- Ba3Mg2 [R-3]: r²SCAN atomic volume 50.1 Å^3/atom